Formula; Symmetry; Theory; Result
rhombohedral Ga7Sb3As4; R3m; MACE-MPA-0 (machine-learned potential); lowest optical phonon at the zone centre (negative if imaginary) 26.97 cm⁻¹
YMnRh2; P4/mmm; PET-OMat-S (machine-learned potential); lowest optical phonon at the zone centre (negative if imaginary) 99.12 cm⁻¹
trigonal Cr4Zn2CAs; P-3m1; PET-OMat-S (machine-learned potential); lowest optical phonon at the zone centre (negative if imaginary) 67.65 cm⁻¹
cubic cesium hafnium bromide; -; r²SCAN; "lowest optical phonon at the zone centre (negative if imaginary) 31.42 cm⁻¹; mean electronic relative permittivity 3.139; long-wavelength refractive index (mean over directions) 1.772; birefringence (extraordinary less ordinary index) 0.000"